Simulation summary

Crystal & System & Functional & Remark & E(-1/-2) − EV, with EV of amorphous InGa3Zn2O8 [eV] & Conduction band minimum of amorphous InGa3Zn2O8 minus the (-1/-2) charge transition level [eV] & E(-1/-2) − EV, with EV of amorphous HfO2 [eV] & Conduction band minimum of amorphous HfO2 minus the (-1/-2) charge transition level [eV] \\
\hline
Zn on Hf's site near the interface of amorphous HfO2 on amorphous InGa3Zn2O8 & 2.5 Å into the amorphous HfO2 from interface 2, at a site bonded to 6 O & HSE06 & one site in one model; a metastable level; not converged with the cell's size; this method missed its lab check & 1.15 & 1.71 & 1.06 & 4.49 \\